DFT results

At the PBEsol level, SnTaBa2O6 [P4/mmm, No. 123] (uniaxially strained by +1.5% along [110]) (remark: without LO-TO splitting) shows a highest optical phonon frequency at Γ of 661 cm-1.
At the r²SCAN+D4 level, SrLiNaSiO4 [I-4, No. 82] (-3% (001) biaxial strain) shows a strain energy Es of 10.70 meV per atom and an average in-plane stress (σxx + σyy)/2 (tensile > 0) of -4.703 GPa.
At the Stillinger-Weber (force field) level, Hg4STe3 [Pmm2, No. 25] shows a cell volume per atom of 31 A^3/atom.
According to HSE06, ZnK2GeCl6 [R3, No. 146] (remark: without LO-TO splitting) has a highest optical phonon frequency at Γ of 344 cm-1.
At the r2SCAN level, SnLiCsBr4Cl2 [C2, No. 5] ((001) plane strained biaxially by -3%, remaining dimensions unchanged) shows a calculated smallest direct gap of 2.739 eV.
According to PBEsol, rhombohedral Bi [R-3m, No. 166] has a near-Fermi-level density of states (DOS, window half-width ≈ 0.2 eV) of 0.113 states/eV per atom.
According to PBEsol+SOC, Pr2CaS3 [P-3m1, No. 164] has a near-Fermi-level density of states (DOS, window half-width ≈ 0.2 eV) of 2.068 states/eV per atom, a maximum local spin moment of 2.027 μ_B and a max. abs. orbital moment on a single atom of 1.700 μ_B.
According to SCAN+rVV10, Pt2Sn2S7Te [Cm, No. 8] (remark: doubtful: it includes the strain energy of another functional's geometry) has an E_form of -0.5 eV per atom.
At the HISS level, ZrAgYS4 [Imma, No. 74] shows a calculated smallest direct gap of 1.885 eV.
At the PBEsol level, CsVOBrCl3 [P1] shows a GH of 3.88 GPa, a Young's modulus E in the Hill approximation of 10.06 GPa, an ω_max(Γ) of the simulation cell of 1043 cm-1, an energy of mixing ΔE_mix (reference states: CsVOCl4 and CsVOBr4, both in space group C2) of 1.579 meV per atom, a ν_VRH of 0.295 and an isotropic aggregate VP of 2.025 km/s.
According to WC, GaAgSe2O8 [C2/m, No. 12] (in the AgInSe2O8 lattice) has a calculated band gap of 1.1 eV.
According to LAK, IrTi7 [Pm-3, No. 200] has an E_form of -0.2 eV per atom.
According to SCAN, Mg5Ti3 [Pmmm, No. 47] has a magnetic moment per atom of 0.5 μ_B/atom.
According to SOGGA, BiInS3 [Pnma, No. 62] has a cell volume per atom of 23 A^3/atom.
At the HSE06 level, Al4InAs2Sb3 [Cm, No. 8] shows an E_form of -0.4 eV per atom.
According to PBEsol, AlMg3 [Fm-3m, No. 225] has a cell volume per atom of 21 A^3/atom.
At the OFR2 level, V4AlC2P [P-6m2] shows a cell volume per atom of 11 A^3/atom.
According to PET-OMAD-S (machine-learned potential), Zn2SbBr [P-4m2] has a bulk modulus K of 33 GPa.
According to PBEsol+DMFT, SnInMn [I4mm, No. 107] has a largest long-lived d-shell local moment in the paramagnetic state of 3.309 μ_B and a maximum equal-time d-shell moment of 3.485 μ_B.
At the BLYP level, Pb2MgSSe2 [Cmc21, No. 36] (remark: doubtful: it relaxed to a cell whose proportions differ from the given one's by over 8%) shows a cell volume per atom of 33 A^3/atom.
According to rVV10, ZrNb2ReS8 [P3m1] (+1.6% biaxial strain in the (0001) plane) has a calculated band gap of 0.0 eV.
At the LDA level, hcp Ti shows a near-Fermi-level density of states (DOS, window half-width ≈ 0.2 eV) of 1.239 states/eV per atom and an average vF of 2.529 10⁵ m/s.
At the HSE06 level, Ca2SSe [R3m, No. 160] shows a calculated band gap of 3.1 eV.
According to SevenNet-0 (machine-learned potential), Ti4CdZnO10 [Amm2, No. 38] has an isotropic aggregate VS of 2.260 km/s and a Debye temperature from elastic constants of 312.7 K.